Computed values

| Crystal | System | Method | Remark | Activation energy for molecular desorption from the Arrhenius equation at 250 °C [eV] | log10 of the molecular desorption rate constant in s⁻¹ at 150 °C | log10 of the molecular desorption rate constant in s⁻¹ at 250 °C | log10 of the molecular desorption rate constant in s⁻¹ at 350 °C |
|---|---|---|---|---|---|---|---|
| non-crystalline SiO₂ with 4.1 surface OH groups per square nanometer | tetraisopropoxohafnium adsorbed on a full inhibitor layer of (dimethylamino)trimethylsilane (bound by SiMe3(NMe2) + H* → SiC3H9* + C2H7N; 2.8 per nm²), less one molecule per cell,, 1.45 nm² supercell | transition-state theory on optB88-vdW//r2SCAN+rVV10 | not checked against measurements; crowded by its periodic images; one patch of a glass that a learned potential made; the slab has a lower form; with estimated vibrations | 1.17 | 5.9 | 8.6 | 10.4 |